Simulation summary

Task: estimate the GFN1-xTB (tight binding) result for WTiS2Se2 (P-6m2).
Answer: elastic constant C44 5.71 GPa and Poisson's ratio (Hill average) 0.330

Q: What does MEAM (force field) give for MnFeCo3Ni3 (P-4m2, No. 115)?
A: The elastic constant C44 is 92.19 GPa, the Poisson's ratio (Hill average) is 0.318, the longitudinal speed of sound in a polycrystal is 5.868 km/s, the transverse speed of sound in a polycrystal is 3.035 km/s and the elastic Debye temperature is 451.3 K.

Q: What does PET-OMat-S (machine-learned potential) give for MnFeAl2 (P4/mmm)?
A: The elastic constant C44 is 130.3 GPa, the Poisson's ratio (Hill average) is 0.258, the longitudinal speed of sound in a polycrystal is 6.966 km/s, the transverse speed of sound in a polycrystal is 3.981 km/s and the elastic Debye temperature is 569.8 K.

Q: What does SevenNet-0 (machine-learned potential) give for AgNiAl3 (P3m1)?
A: The elastic constant C44 is 26.34 GPa, the Poisson's ratio (Hill average) is 0.392, the longitudinal speed of sound in a polycrystal is 5.297 km/s, the transverse speed of sound in a polycrystal is 2.231 km/s and the elastic Debye temperature is 299.3 K.

Task: estimate the MACE-MPA-0 (machine-learned potential) result for WTeO6 (P4/mmm).
Answer: elastic constant C44 65.55 GPa

Task: estimate the PET-OMAD-S (machine-learned potential) result for K2W3O9 (P-3m1).
Answer: elastic constant C44 171.9 GPa, Poisson's ratio (Hill average) 0.256, longitudinal speed of sound in a polycrystal 7.269 km/s, transverse speed of sound in a polycrystal 4.163 km/s and elastic Debye temperature 592.8 K

Task: estimate the MACE-MPA-0 (machine-learned potential) result for Ru4CuAl5 (P-6m2, No. 187).
Answer: elastic constant C44 85.27 GPa

Task: estimate the MACE-MPA-0 (machine-learned potential) result for LiGaS2 (P3m1, No. 156).
Answer: elastic constant C44 19.10 GPa, Poisson's ratio (Hill average) 0.291, longitudinal speed of sound in a polycrystal 5.101 km/s, transverse speed of sound in a polycrystal 2.768 km/s and elastic Debye temperature 334.8 K

Task: estimate the PET-OMat-S (machine-learned potential) result for In5BN6 (P31m).
Answer: elastic constant C44 61.14 GPa, Poisson's ratio (Hill average) 0.302, longitudinal speed of sound in a polycrystal 5.766 km/s, transverse speed of sound in a polycrystal 3.068 km/s and elastic Debye temperature 425.1 K

Q: What does PET-MAD-S 1.6 (machine-learned potential) give for Al7P6As (R3m, No. 160)?
A: The elastic constant C44 is 40.85 GPa, the Poisson's ratio (Hill average) is 0.253, the Vickers hardness (empirical estimate) is 6.982 GPa, the longitudinal speed of sound in a polycrystal is 7.389 km/s, the transverse speed of sound in a polycrystal is 4.251 km/s and the elastic Debye temperature is 510.7 K.

Q: What does MACE-MPA-0 (machine-learned potential) give for AuAg2Sn (P-6m2, No. 187)?
A: The elastic constant C44 is 13.66 GPa, the Poisson's ratio (Hill average) is 0.410, the longitudinal speed of sound in a polycrystal is 2.754 km/s, the transverse speed of sound in a polycrystal is 1.077 km/s and the elastic Debye temperature is 133.4 K.

Task: estimate the MACE-MPA-0 (machine-learned potential) result for InBNAs (P3m1).
Answer: elastic constant C44 16.28 GPa, Poisson's ratio (Hill average) 0.340, longitudinal speed of sound in a polycrystal 4.354 km/s, transverse speed of sound in a polycrystal 2.144 km/s and elastic Debye temperature 286.9 K

Q: What does PET-MAD-S 1.6+D3(BJ) (machine-learned potential) give for NaYF4 (R-3m, No. 166)?
A: The elastic constant C44 is 32.73 GPa, the Poisson's ratio (Hill average) is 0.237, the longitudinal speed of sound in a polycrystal is 5.400 km/s, the transverse speed of sound in a polycrystal is 3.172 km/s and the elastic Debye temperature is 438.5 K.

Task: estimate the PET-MAD-S 1.6 (machine-learned potential) result for NaCaLaBr6 (P312).
Answer: elastic constant C44 15.21 GPa

Q: What does PET-OMat-S (machine-learned potential) give for In2GaAlSb4 (R3m, No. 160)?
A: The elastic constant C44 is 18.68 GPa, the Poisson's ratio (Hill average) is 0.285, the Vickers hardness (empirical estimate) is 3.165 GPa, the longitudinal speed of sound in a polycrystal is 3.706 km/s, the transverse speed of sound in a polycrystal is 2.033 km/s and the elastic Debye temperature is 209.8 K.

Task: estimate the PET-OMAD-S+D3(BJ) (machine-learned potential) result for InGa5Al2Te8 (P3m1, No. 156).
Answer: elastic constant C44 14.23 GPa and Poisson's ratio (Hill average) 0.262

Task: estimate the DFT (PBEsol) result for zinc-blende NiN.
Answer: elastic constant C44 49.40 GPa, Drude plasma energy (mean over directions) 8.161 eV, resistivity times mean free path, ρλ (mean over directions) 4.096 10⁻¹⁶ Ω m², Poisson's ratio (Hill average) 0.440, longitudinal speed of sound in a polycrystal 6.684 km/s and transverse speed of sound in a polycrystal 2.188 km/s

Q: What does PET-OMAD-S (machine-learned potential) give for Cs2SnPbI6 (P4/m, No. 83)?
A: The elastic constant C44 is 4.62 GPa.

Q: What does PET-OMAD-S (machine-learned potential) give for Sc2AlN3 (I4/mmm)?
A: The elastic constant C44 is 179.8 GPa, the Poisson's ratio (Hill average) is 0.185, the longitudinal speed of sound in a polycrystal is 10.04 km/s, the transverse speed of sound in a polycrystal is 6.244 km/s and the elastic Debye temperature is 940.9 K.

Q: What does MACE-MPA-0 (machine-learned potential) give for Ga2AlBN2As2 (P3m1, No. 156)?
A: The elastic constant C44 is 32.74 GPa.

Q: What does PET-MAD-S 1.6 (machine-learned potential) give for WS3 (P6/mmm, No. 191)?
A: The elastic constant C44 is 18.08 GPa, the Poisson's ratio (Hill average) is 0.296, the longitudinal speed of sound in a polycrystal is 5.654 km/s, the transverse speed of sound in a polycrystal is 3.041 km/s and the elastic Debye temperature is 336.6 K.

Task: estimate the PET-OMat-S (machine-learned potential) result for Ti2VCN2 (P-3m1, No. 164).
Answer: elastic constant C44 190.9 GPa, Poisson's ratio (Hill average) 0.230, longitudinal speed of sound in a polycrystal 9.681 km/s, transverse speed of sound in a polycrystal 5.734 km/s and elastic Debye temperature 892.9 K

Q: What does DFT (PBEsol) give for Hg2STe (P-4m2) (remark: doubtful)?
A: The elastic constant C44 is 14.33 GPa, the Poisson's ratio (Hill average) is 0.388, the longitudinal speed of sound in a polycrystal is 2.896 km/s, the transverse speed of sound in a polycrystal is 1.238 km/s and the elastic Debye temperature is 134.2 K.

Task: estimate the SevenNet-l3i5 (machine-learned potential) result for CrMnS2 (P4/mmm, No. 123).
Answer: elastic constant C44 26.08 GPa, Poisson's ratio (Hill average) 0.300, longitudinal speed of sound in a polycrystal 5.269 km/s, transverse speed of sound in a polycrystal 2.817 km/s and elastic Debye temperature 370.6 K

Task: estimate the MACE-MPA-0 (machine-learned potential) result for ordered Cd0.5Hg0.5Te (P4/mmm, No. 123).
Answer: elastic constant C44 13.60 GPa, Poisson's ratio (Hill average) 0.334, longitudinal speed of sound in a polycrystal 2.817 km/s, transverse speed of sound in a polycrystal 1.408 km/s and elastic Debye temperature 152.3 K

Q: What does MACE-MPA-0 (machine-learned potential) give for AuInS2 (P3m1, No. 156)?
A: The elastic constant C44 is 2.50 GPa.

Q: What does rigid-ion Morse (force field) give for Ba2SrZr3O9 (P4/mmm, No. 123)?
A: The elastic constant C44 is 77.76 GPa, the Poisson's ratio (Hill average) is 0.262, the longitudinal speed of sound in a polycrystal is 7.336 km/s, the transverse speed of sound in a polycrystal is 4.169 km/s and the elastic Debye temperature is 564.0 K.

Task: estimate the MACE-MPA-0 (machine-learned potential) result for FeIr6Pd (P4/mmm, No. 123).
Answer: elastic constant C44 192.6 GPa

Task: estimate the SevenNet-0 (machine-learned potential) result for Sr2HfNbO6 (P4/mmm, No. 123).
Answer: elastic constant C44 54.37 GPa, Poisson's ratio (Hill average) 0.305, longitudinal speed of sound in a polycrystal 6.309 km/s, transverse speed of sound in a polycrystal 3.340 km/s and elastic Debye temperature 461.5 K

Q: What does DFT (PBEsol) give for InAlAsSb (P3m1, No. 156)?
A: The elastic constant C44 is 20.87 GPa, the Poisson's ratio (Hill average) is 0.292, the Vickers hardness (empirical estimate) is 3.965 GPa, the longitudinal speed of sound in a polycrystal is 4.268 km/s, the transverse speed of sound in a polycrystal is 2.315 km/s and the elastic Debye temperature is 251.2 K.

Q: What does PET-OMAD-S (machine-learned potential) give for MgCdAsCl (P-6m2, No. 187)?
A: The elastic constant C44 is 15.76 GPa, the Poisson's ratio (Hill average) is 0.356, the longitudinal speed of sound in a polycrystal is 4.143 km/s, the transverse speed of sound in a polycrystal is 1.959 km/s and the elastic Debye temperature is 224.4 K.

Task: estimate the PET-OMat-S (machine-learned potential) result for HgIn2S4 (I-4, No. 82).
Answer: elastic constant C44 22.47 GPa, Poisson's ratio (Hill average) 0.260, longitudinal speed of sound in a polycrystal 3.135 km/s, transverse speed of sound in a polycrystal 1.786 km/s and elastic Debye temperature 196.6 K